Task: estimate the r2SCAN+rVV10 result for Bi2 Hg1 (P-3m1).
Answer: E_form 0.06 eV atom⁻¹

Task: estimate the r²SCAN result for Al1 B1 Ba1 F2 O3 (P-62c).
Answer: E_form -3.45 eV atom⁻¹